Compound	Symmetry	Theory	Magnitude of the Ga quadrupole coupling constant [MHz]	Highest zero-field quadrupole resonance frequency of the Ga nuclei [MHz]	Al-site V_zz [×10²¹ V/m²]	Al-site field-gradient asymmetry parameter	Magnitude of the Al quadrupole coupling constant [MHz]	Highest zero-field quadrupole resonance frequency of the Al nuclei [MHz]
rhombohedral ordered BaPd3Ga0.5Al0.5	No. 166	r2SCAN	52.9	26.5	4.31	0.00	15.3	4.58